Computed values

- Al₄Ga₃ZnCa₂ (P-4m2), neutral aluminum-on-gallium antisite (Al_Ga) (4-fold site), 30-atom simulation cell: r2SCAN+D4 density of states within about 0.4 eV of the Fermi energy 0.226 states/eV per atom
- PtAg2Cu3 (Pmmm), Cd substituting for Ag, 1 in 12: HSE06 density of states within about 0.4 eV of the Fermi energy 0.247 states/eV per atom
- TiRhAs (P31m), Mg substituting for Ti, 1 in 9: r2SCAN+rVV10 density of states within about 0.4 eV of the Fermi energy 0.695 states/eV per atom
- L12 SnPt₃ (Pm-3m): vdW-DF3-opt2 density of states within about 0.4 eV of the Fermi energy 0.347 states/eV per atom
- MoN (P6₃/mmc), lead substitutional on molybdenum (Pb_Mo) (site 2 of 2), site fraction 1/16: PBEsol density of states within about 0.4 eV of the Fermi energy 0.458 states/eV per atom
- Mg₅Sr₂Si₃ (P4mm): r2SCAN+D3(BJ)-ATM density of states within about 0.4 eV of the Fermi energy 0.245 states/eV per atom
- cubic Laves phase Rh₂La, nickel substitutional on rhodium (Ni_Rh), site fraction 1/16: optPBE-vdW (remark: doubtful: the average over energy may be far from the value at the Fermi level itself, and can even change the other way) density of states within about 0.4 eV of the Fermi energy 0.637 states/eV per atom
- Au₃NiLa₂Ge₄ (P-4m2), neutral missing germanium atom (v_Ge) (site 1 of 3), 30-atom simulation cell: HSE06 density of states within about 0.4 eV of the Fermi energy 0.378 states/eV per atom
- V₃C₂ (P4/mbm): LAK density of states within about 0.4 eV of the Fermi energy 0.489 states/eV per atom
- Hf₅Te₈ (C2/m), neutral missing hafnium atom (v_Hf) (site 3 of 3), 26-atom simulation cell: r2SCAN density of states within about 0.4 eV of the Fermi energy 0.338 states/eV per atom
- La4Ni3CO7 (Cmme), close pair: HSE06 density of states within about 0.4 eV of the Fermi energy 0.056 states/eV per atom, spin polarisation near the Fermi level 41.44 %, net spin magnetisation per cell 8 Bohr magnetons, largest atomic spin magnetic moment 1.067 Bohr magnetons
- RuPt4Pd3 (I4/mmm), neutral C interstitial, 32-atom cell: HSE06 density of states within about 0.4 eV of the Fermi energy 0.963 states/eV per atom
- Ga₃Cu₄Ca₂Si (P-4m2): r2SCAN density of states within about 0.4 eV of the Fermi energy 0.378 states/eV per atom
- Ga₃NiFe₈ (C2), distant pair: HSE06 density of states within about 0.4 eV of the Fermi energy 0.363 states/eV per atom, spin polarisation near the Fermi level -37.97 %, net spin magnetisation per cell 44.98 Bohr magnetons, largest atomic spin magnetic moment 3.034 Bohr magnetons
- Ga₃Cu₄AgY₂ (P-4m2), neutral missing gallium atom (v_Ga) (5-fold site), 30-atom simulation cell: LDA density of states within about 0.4 eV of the Fermi energy 0.544 states/eV per atom
- Cu₉Ca₂Sr (C2/m): optB88-vdW density of states within about 0.4 eV of the Fermi energy 0.437 states/eV per atom